Computed values

Ag8F48Mn7Po [P1]
functional: r2SCAN+U
remark: the magnetic order is undecided
largest atomic magnetic moment: 2.48 μB
saturation magnetisation μ_0M_s: 0.00 T
E(lowest non-FM order) − E(FM): -3 meV per magnetic atom

BrITi [R3m]
functional: HSE06+D3
remark: the magnetic order is undecided
largest atomic magnetic moment: 1.57 μB
saturation magnetisation μ_0M_s: 0.00 T
E(lowest non-FM order) − E(FM): -31 meV per magnetic atom